Calculated properties

crystal & symmetry & system & theory & remark & result \\
\hline
single gas-phase pair of neutral Ni and Sr atoms & - & lowest-energy state found, with respect to the isolated atoms & scalar-relativistic r2SCAN & not checked against measurements & interaction energy (0.6 Å apart) 958.4 eV; interaction energy (0.7 Å apart) 538.7 eV; interaction energy (0.8 Å apart) 300.1 eV; interaction energy (0.9 Å apart) 173.7 eV; interaction energy (1 Å apart) 103.9 eV; interaction energy (1.1 Å apart) 63.22 eV \\
clean surface of amorphous HfO2 & - & ligand transfer O* + Hacnac → O-H* + acnac* (acnac = 4-iminopent-2-en-2-olate), which hands acnac to a top Hf atom (originally bonded to 5 O), 1.19 nm² supercell & transition-state theory on HSE06-D3(BJ)//r2SCAN+rVV10 & not checked against measurements; one patch of a glass that a learned potential made & log10 of the rate constant of crossing the barrier in s⁻¹ (from the adsorbed state, 150 °C) 9.6; log10 of the rate constant of crossing the barrier in s⁻¹ (from the adsorbed state, 250 °C) 10.2; log10 of the rate constant of crossing the barrier in s⁻¹ (from the adsorbed state, 350 °C) 10.6 \\
a-Ga-Zn-O (cation ratio Ga:Zn = 2:1) & - & O atom (bonded to 2 Ga and 1 Zn; 3.90 Å from the defect) at an O vacancy holding one H (charge +1; as H on metal; the missing O was bonded to 3 Ga; nearest metals Ga at 1.8 Å, Ga at 2.0 Å, Ga at 2.3 Å, Ga at 3.3 Å and Zn at 3.4 Å) & DFT (r2SCAN) & such values missed their lab check; a learned potential made the glass & quadrupole coupling C_Q of ¹⁷O 6.06 MHz; field-gradient asymmetry η 0.23 \\
polar orthorhombic ZrO2 (space group 29) with cation-site Sc at 6.25% and compensating O vacancies on 1.56% of the O sublattice & - & (001) thin film, +2% epitaxial strain, one Zr30Sc2O63 SQS supercell, lowest unconstrained path found for ferroelectric switching of 32 f.u. & HSE06 on r2SCAN+rVV10 geometries & - & calculated band gap (at the transition state) 5.13 eV \\
C2H2 adsorbed on Rh(111) precovered with 4.0 I per nm² & - & 1.01 nm² cell & optB88-vdW//rev-vdW-DF2 & the same calculation in rev-vdW-DF2 missed its lab check on clean surfaces & adsorption energy (negative if bound) -2.14 eV; change in adsorption energy from the clean surface (positive if weaker) 0.58 eV \\
adsorbate-free wurtzite-type ZnO(10-10) & - & Hf atom (in Cl3Hf; bonded to 3 Cl, and to 2 O of the surface) of the adsorbed product of the step HfCl4 → HfCl3* + Cl*, coverage 0.75 × 10¹⁴ cm⁻² & HSE06 ΔSCF on r2SCAN+rVV10 geometries & not checked against measurements; the product may have lower forms; less sure, as electrons probably drifted into a level that the hole pulls down; less sure for a transition metal in a compound & core-level Hf 4f7/2 binding-energy shift (relative to Hf bonded to 4 Cl in gaseous HfCl4) -1.55 eV \\
CH3F precursor or reactant on an unpassivated α-Al2O3(0001) surface & - & molecular adsorption, coverage 0.73 nm⁻² & r2SCAN+rVV10 & - & net Bader charge on the adsorbate -0.01 e; vacuum level shift on adsorption -0.51 eV \\
Ru2Al3 & I4/mmm & randomly placed Ru atoms on Al sites, 3.0 per 100 lattice sites, or 5% of the Al sites & DFT (PBEsol) & - & density 7.24 g/cm³; volume change from the perfect crystal with as many sites (uncertain by 0.5 points or more) 0.1 % \\
gaseous SnH3(iPr)⁻ & - & doublet, anion of: trihydrido(isopropyl)tin & ωB97X-D3(BJ) & the ion is at best metastable & shortest Sn-H distance (center to ligand) 1.763 Å; longest Sn-H distance (center to ligand) 1.899 Å; Sn-C distance (center to ligand) 2.209 Å; smallest C-Sn-H angle 90 degrees; largest C-Sn-H angle 101 degrees; smallest H-Sn-H angle 98 degrees \\
V_O defect in the interface region of HfO2 on GaN(0001) & - & interface 1 between GaN (Ga face, (0001)) and amorphous HfO2, 2.5 Å into the HfO2, 3 Hf nearest neighbours & DFT (r2SCAN) & one site in one model; one charge is only metastable; the defect moves or rebonds away from this site; a lower structure may be missing; the same calculation in HSE06 missed its lab check & transition level above valence band of GaN (+2/0) 2.74 eV \\
reaction Ir(C2H4)2Cp(g) + 6 chd(g) → Ir(s) + 7 C6H6(g) + 7/2 H2(g) + 3 CH4(g) & - & chd: 1,3-cyclohexadiene & ωB97M-V with measured sublimation enthalpies & this method missed its lab check & reaction enthalpy at 298 K -5.41 eV \\
tantalum monophosphide (TaP) & I41md & free-standing [100] NW (diameter 0.98 nm), longitudinal transport at 300 K, one 16-atom Ta8P8 unit per period, from projections onto atom-centered spheres & DFT (r2SCAN) & magnetic here, unlike the bulk, perhaps spuriously & share of the ballistic conductance (on the undercoordinated atoms) 74.0 % \\
polar orthorhombic (Pca21) ZrO2 with Ca on 6.25% of the cation sites and W on 6.25% of the cation sites & - & stress-free, one quasi-random Zr28Ca2W2O64 cell, single domain, axis 1 the long one and 3 along the polarization as counted from fluorite & r2SCAN+rVV10 & not checked against measurements & piezoelectric constant e33 -1.82 C/m²; piezoelectric constant e31 -2.08 C/m²; piezoelectric constant e32 -1.96 C/m²; piezoelectric constant e15 -0.27 C/m²; piezoelectric constant e24 0.76 C/m² \\
EI fragmentation of gaseous W(PH3) to W⁺ (W(PH3) + e⁻ → W⁺ + PH3 + 2e⁻) & - & - & ωB97M-V//ωB97X-D3(BJ) & not checked against measurements; a ground state's spin is unsure; the neutral has a lower form & thermochemical threshold energy at 0 K 8.55 eV \\
low-density a-InGaZnO4 model with ρ = 5.24 g·cm⁻³ & - & Ga atom (bonded to 4 O at 1.82 to 1.89 Å) (the 3rd highest in coupling of 3 such), quenched, defect-free, sample ID 7 & r2SCAN with semicore states & such values missed their lab check; a learned potential made the glass & quadrupole coupling C_Q of ⁷¹Ga -18.7 MHz \\
gaseous SiF2Cl & - & name: chlorodifluorosilyl radical & ωB97M-V//ωB97X-D3(BJ) & - & change in the cation's energy on relaxing from the neutral's geometry -1.46 eV; change in the anion's energy on relaxing from the neutral's geometry -0.92 eV \\
amorphous SiO2 with 4.1 OH per nm² & - & reaction O-H* + O-Hf(OH)3* → (O)2Hf(OH)2* + H2O (condensation; following O-H* + HfCl4 → O-HfCl3* + HCl and then O-HfCl3* + H2O → O-HfCl2(OH)* + HCl and then O-HfCl2(OH)* + H2O → O-HfCl(OH)2* + HCl and then O-HfCl(OH)2* + H2O → O-Hf(OH)3* + HCl; the grafted Hf is bonded to one O and one OH of the surface), 1.45 nm² cell & transition-state theory on RPBE//r2SCAN+rVV10 & not checked against measurements; may be largely strain; one patch of a glass that a learned potential made; the products lie above the transition state & log10 of the rate constant of crossing the barrier in s⁻¹ (100 °C) 2.7; log10 of the rate constant of crossing the barrier in s⁻¹ (200 °C) 4.7; log10 of the rate constant of crossing the barrier in s⁻¹ (300 °C) 5.9; log10 of the rate constant of crossing the barrier in s⁻¹ (400 °C) 6.8 \\
AlH2Br adsorbed on Al/Sc-terminated Al3Sc(111) & - & - & optB88-vdW//rev-vdW-DF2 & the same calculation in rev-vdW-DF2 missed its lab check; some starts fell apart, so it may be short-lived & adsorption energy (negative if bound) -1.74 eV; formation energy (against Al(s), HBr(g) and H2(g)) -2.12 eV \\
Mo(110), with half a layer of O in threefold hollows (2×1) & - & surface Mo atom (bonded to 2 O and 10 Mo, and to Cl of the adsorbate; 1.1 Å below the adsorbate-free surface's top heavy atom; one of 2 alike) beside intact adsorbed MoCl5, coverage 0.89 per nm² & r2SCAN on r2SCAN+rVV10 geometries & partly dissociated, with a bond stretched by over 18%; at best metastable, as a reacted form is lower & Bader charge of Mo (ground state) 0.68 e; Bader charge of Mo (with the core hole, counting its charge) 0.22 e \\
bare Mo(110) versus amorphous SiO2 with 4.1 OH per nm² & - & initial uptake of HfCl4 after the inhibitor butylphosphonic acid (100 Pa; a full layer wherever it stays), precursor at 10 Pa & transition-state theory on optB88-vdW//r2SCAN+rVV10 (no better than guessing on published processes) & r2SCAN+rVV10 missed its lab check on sticking probabilities; first steps on ideal surfaces, not a film's selectivity; one patch of a glass that a learned potential made; the slab has a lower form; this approach missed its lab check on selectivity; uptake on Mo(110) is rough; uptake on SiO2 may be too high & log10 of the uptake rate on Mo(110) over that on SiO2 (150 °C) -16.8; log10 of the uptake rate on Mo(110) over that on SiO2 (250 °C) -14.5 \\
hydrogen-covered Si(001) (2×1 reconstruction, lateral strain +1.5%) & - & neutral Sn atom on Si's site, cell area 2.44 nm² & r2SCAN+rVV10 & this method missed its lab check & segregation energy from the ninth atomic layer to the top atomic layer (negative if favourable) -0.08 eV; segregation energy from the ninth atomic layer to the second atomic layer (negative if favourable) -0.19 eV; segregation energy from the ninth atomic layer to the third atomic layer (between the dimer rows) (negative if favourable) -0.31 eV; segregation energy from the ninth atomic layer to the third atomic layer (under a dimer row) (negative if favourable) 0.12 eV; segregation energy from the ninth atomic layer to the fourth atomic layer (between the dimer rows) (negative if favourable) -0.22 eV; segregation energy from the ninth atomic layer to the fourth atomic layer (under a dimer row) (negative if favourable) 0.17 eV \\
Re on Mo's site in free-standing monolayer 2H-MoS2 & - & - & rev-vdW-DF2 & depends on the cell's size; a lower bound, as the guest's own compounds aren't counted; not checked against measurements & formation energy when neutral (Mo-rich, with Re from hcp Re) 1.92 eV; formation energy when neutral (S-rich, with Re from hcp Re) -0.76 eV \\
the reaction Ni(acac)2* → Ni(acac)* + acac* on Al/Ni-terminated NiAl(110) precovered with 12.2 Al per nm² & - & 1.64 nm² cell, acac: acetylacetonate & rev-vdW-DF2 & this method missed its lab check on clean surfaces' barriers; an adsorbed state may be short-lived; the barrier may be far too high, as the path may not begin at the reactant's lowest pose; the saddle has no imaginary mode on a rigid slab; the saddle is mainly another motion than the bond's breaking & activation barrier from the adsorbed reactant 0.47 eV \\
substitutional Co impurity at a lattice site 2.2 Å beneath the (110) surface of Ta & - & - & rev-vdW-DF2 & this method missed its lab check on pure metals; its moment differs between functionals, so its structure may too; reference state: a lower magnetic state may have been missed & segregation energy (from the like site 4.6 Å deep, negative if this site is favored) 0.33 eV \\